C-on-Si substitutional center near the interface of SiO2 with the polar basal planes of 4H-SiC, 0.8 Å into the 4H-SiC from interface 1, the Si face, (0001), of 4H-SiC against SiO2, at a site bonded to 3 C + 1 O by TASK (remark: one site in one model; shallow levels aren't counted; includes a wider rearrangement of the stack) => thermodynamically stable charge state with EF at the 4H-SiC valence band maximum 2 e, q(EF = EC), 4H-SiC -2 e